{"formula": "barium neptunium nitride (Ba₃NpN₄)", "sg": "Pmn2₁, #31", "xc": "r2SCAN shifted to the HSE06 gap", "calculated blueshift of the absorption onset from the bandgap [eV]": 0.58, "E_onset (direct absorption, α = 10/μm) [eV]": 2.75, "absorption coefficient at 589 nm from direct transitions [per μm]": 0.38, "ideal PCE at 0.5 μm absorber thickness (direct transitions only) [%]": 14.0}
{"formula": "FrLiMgPo₂", "sg": "I-4m2, #119", "xc": "r2SCAN+rVV10 shifted to the HSE06 gap", "calculated blueshift of the absorption onset from the bandgap [eV]": 0.05, "E_onset (direct absorption, α = 10/μm) [eV]": 3.32, "absorption coefficient at 589 nm from direct transitions [per μm]": 0.00, "ideal PCE at 0.5 μm absorber thickness (direct transitions only) [%]": 18.7}
{"formula": "Br₅Cl₂Pb₂Rb₃", "sg": "I4/mmm, #139", "xc": "r2SCAN shifted to the HSE06 gap + SOC", "calculated blueshift of the absorption onset from the bandgap [eV]": 0.00, "E_onset (direct absorption, α = 10/μm) [eV]": 2.98, "absorption coefficient at 589 nm from direct transitions [per μm]": 2.9, "ideal PCE at 0.5 μm absorber thickness (direct transitions only) [%]": 28.5}
{"formula": "sodium actinium neptunium telluride (Na₃AcNp₂Te₆)", "sg": "C2/m, #12", "xc": "r2SCAN+rVV10 shifted to the HSE06 gap", "calculated blueshift of the absorption onset from the bandgap [eV]": 0.55, "E_onset (direct absorption, α = 10/μm) [eV]": 2.22, "absorption coefficient at 589 nm from direct transitions [per μm]": 6.1, "ideal PCE at 0.5 μm absorber thickness (direct transitions only) [%]": 15.8}